crystal  symmetry  system  theory  remark  result
gaseous NiCl2(NMe3)⁻  -  doublet, anion of: dichloro(trimethylamine)nickel  ωB97X-D3(BJ)  -  Hirshfeld spin population on the trimethylamine ligand 0.03
gas-phase dipolar dissociation e⁻ + MnBr(CO) → MnBr⁻ + CO⁺ + e⁻  -  -  r²SCAN-D4//ωB97X-D3(BJ)  not checked against measurements  Eth (thermochemical, 0 K) 13.62 eV
wurtzite AlN  P63mc  interstitial N, charge -1, atom: Al with 4 N at 1.75 to 1.90 Å, 1.7 Å from the defect  PBEsol ΔSCF on r²SCAN geometries  such values missed their lab check, which had only other elements  Al 2p core-electron binding energy shift (ΔCEBE) relative to the pristine lattice -1.09 eV
excess oxygen atom in a-Ru37Ta37N26  -  in one cell, at the highest saddle of the easiest endless path, with nearby atoms Ta 2.02, Ru 2.03, Ru 2.05, Ta 2.16, Ta 2.53 Å away  r2SCAN  a learned potential made the glass; no mode is imaginary here, as the unstable one also moves the host  O vibrational frequency (frozen host, lowest of three modes) 173 1/cm; vibrational wavenumber of O in the frozen host (intermediate of three modes) 457 1/cm; highest of the three O vibrational frequencies with host atoms fixed 656 1/cm
gaseous Ni(OMe)2  -  name: dimethoxonickel  ωB97M-V//ωB97X-D3(BJ)  -  multiplicity of the most stable spin state 3
non-crystalline SiO2 of normal mass density from a bond-switching simulation  -  reaction Si-O + H2O → Si-OH + H-O of one molecule with one Si-O bond, lowest of all such bonds tested  r²SCAN+rVV10  this method missed its lab check on reaction energies; the glass is a bond-switching model  energy of reaction from the separated gas molecule and glass, negative when energetically favored -0.96 eV
gaseous Sn(iPr)(NMe2)3  -  name: tris(dimethylamido)(isopropyl)tin  binary-encounter-Bethe (BEB) theory on Hartree-Fock orbitals with an ωB97M-V threshold  not checked against measurements  Maxwellian electron-impact ionization rate coefficient at Te = 2 eV 1.5e-15 m³/s; Maxwellian electron-impact ionization rate coefficient at Te = 3 eV 8.8e-15 m³/s; Maxwellian electron-impact ionization rate coefficient at Te = 5 eV 4.9e-14 m³/s; Maxwellian electron-impact ionization rate coefficient at Te = 10 eV 2.4e-13 m³/s
gas-phase protolysis Cu(acac)2 + HCOOH → Cu(HCOO)(acac) + Hacac  -  Hacac: acetylacetone (enol), acac: acetylacetonate  PBE0-D3(BJ)//ωB97X-D3(BJ)  the same calculation in ωB97M-V missed its lab check on activation energies; the saddle lies below the separated products  activation enthalpy at 298 K relative to the separated reactants on the doublet surface -2.7 kJ/mol
atomic H adsorbed on fluorinated α-Al2O3(0001), with 5.1 terminal F and 5.1 bridging F per nm²  -  surface coverage 0.73 /nm²  HSE06-D3//r²SCAN+rVV10  not checked against measurements  energy of adsorption, negative when adsorption is favorable -0.03 eV; adsorption energy with respect to 1/2 H2(g) 2.24 eV
dangling orbital on arsenic coordinated by two Ga and one Al in the vicinity of the interface that Al2O3 forms with the As-terminated (001) surface of GaAs  -  1.0 Å into the GaAs from interface 2, the lower As-terminated (001) face of GaAs against Al2O3, total charge 0, reaction: As-H → bare As + H in a nearby bond  HISS + transition-state theory with a kT/h prefactor  one path at one site in one model; the bonds that change differ from those named; the products have a lower arrangement; not checked against measurements  decadic logarithm of the ZPVE-corrected rate constant of the reverse reaction in s⁻¹ at 125 °C 5.9; decadic logarithm of the ZPVE-corrected rate constant of the reverse reaction in s⁻¹ at 400 °C 9.0
gaseous MoBr4  -  -  ωB97M(2)//PBE0-D3(BJ)  -  triplet → BS singlet spin-state energy ΔE 29.9 kJ/mol
thermal ALD of Ru on Ru(0001) from RuO4, then (CH3)3CNH2  -  doses: 10 Pa for 2 s then 100 Pa for 10 s, with 5 s purges  a mean-field microkinetic model on RPBE//rev-vdW-DF2 (worse than guessing on published processes)  this model missed its lab check; etching; that may be false, as this functional puts deposition too far uphill; etching may be this functional's error  net Ru loading per cycle at T = 400 °C -1.5 atoms/nm²
the gas-phase ion-pair formation e⁻ + HfMe4 → HfMe3⁺ + CH3⁻ + e⁻  -  -  r²SCAN-D4//ωB97X-D3(BJ)  not checked against measurements  Eth (thermochemical, 0 K) 9.63 eV
single Pt atom on suspended single-layer 1H-MoSe2 with one V_Se in the top face  -  -  RPBE on r²SCAN+rVV10 geometries  not checked against measurements  penetration barrier from above, relative to the landing site 4.54 eV; through-sheet diffusion barrier from below, starting at the landing site 1.86 eV
bixbyite indium sesquioxide  Ia-3  La–vacancy pair moving on the In sublattice, path: the lowest for long-range travel, charge -3  PBEsol  a rival form or path lies close; not checked against measurements  lowest eigenvalue of the saddle-point elastic dipole tensor relative to the orientation-averaged ground state (positive for lattice expansion) -3.6 eV; ΔP2 (ΔP1 ≤ ΔP2 ≤ ΔP3), principal values of the saddle-point elastic dipole minus the orientation-averaged ground-state dipole, positive = expansive 3.1 eV; ΔP_max, largest principal elastic dipole of the transition state after subtracting the orientation-averaged ground-state dipole (positive for dilatation of the crystal) 8.9 eV
the gas-phase dissociative electron attachment e⁻ + CrBr2 → CrBr + Br⁻  -  -  CCSD(T)//ωB97X-D3(BJ)  not checked against measurements  Eth (thermochemical, 0 K) 0.02 eV